According to LAK on r²SCAN geometries, selenium-doped GaSb (F-43m) with a dopant concentration of 5.5×10²⁰ atoms/cm³ (3.12% of the antimony replaced) (periodic array of neutral dopants, at the undoped r2SCAN+rVV10 lattice, no spin-orbit coupling) (remark: not checked against measurements; the sampled k-points may miss some valleys) has a Fermi energy measured from the bottom of the conduction band in the dopant-free host with as many added electrons and a uniform neutralizing background of 0.462 eV. At the RPBE//r²SCAN+rVV10 level, the removal of one surface atom as CoCl2(g) on initially bare Co(0001), after adsorbing 4.8 Cl per nm² (0.63 nm² cell) (remark: not checked against measurements; an upper bound) shows an E_removal (easiest site found, any ligands from the surface) of 3.99 eV. At the ωB97M(2) with measured sublimation enthalpies level, the reaction Cu(acac)2(g) + Zn(C2H5)2(g) → Cu(s) + Zn(g) + Hacac(g) + CH3C(CH2)OH(g) + CH2CO(g) + 2 C2H4(g) (Hacac: acetylacetone (enol), acac: acetylacetonate) (remark: the same calculation in ωB97M-V missed its lab check) shows a ΔH_rxn(298 K) of 2.92 eV. According to harmonic transition-state theory on r²SCAN+rVV10//rev-vdW-DF2, the reaction NiCp(NO)* → Ni(NO)* + (Cp)* on Ni/Si-terminated NiSi(111) precovered with 5.2 Cl per nm² (1.16 nm² cell) (remark: the same calculation in rev-vdW-DF2 missed its lab check on clean surfaces' barriers; the saddle has no imaginary mode on a rigid slab; the surface itself rearranges; the layer rearranges into a higher form than its reference, and a lower one may exist; the search may have missed a lower arrangement of the layer; a lower path may have been missed; DFT didn't follow the whole path; may be too fast, as any rise to the separated fragments isn't counted) has a decadic logarithm of the reactive sticking coefficient at 300 °C in the absence of blocking by the layer of -5.8.